r²SCAN on HSE06 geometries gives gold at the hafnium position (Au(Hf)) in monoclinic hafnium dioxide (P2_1/c) (charge +2, spin 1/2, about C1 symmetry, nucleus: O with 1 Au at 2.01 Å and 2 Hf at 2.16 to 2.22 Å, 2.64 Å from the atom with the most spin) a quadrupolar coupling constant χ of oxygen-17 of -10.5 MHz and a site spin magnetisation (Voronoi-cell integration) of 0.042 electrons.
r²SCAN on HSE06 geometries gives a defect pair of phosphorus at the silicon position and arsenic at the silicon position (P(Si)–As(Si)) in alpha-quartz silicon(IV) oxide (P3_221) (charge +1, spin 1/2, about C1 symmetry, nucleus: O with 1 Si at 1.64 Å and 1 As at 1.72 Å, 1.72 Å from the atom with the most spin) (remark: this charge is never the stable one) a quadrupolar coupling constant χ of oxygen-17 of -8.08 MHz and a site spin magnetisation (Voronoi-cell integration) of 0.041 electrons.